Simulation summary

BaH2TeO2F4 (space group Pmn21), (100) surface, 4.1 Å film; HISS; electron affinity (EA) 1.1 eV
(10$\bar{1}$0)-oriented ClFr$_2$H surface (space group No. 166), 8.2 Å film; DFT (r2SCAN); electron affinity (EA) 0.8 eV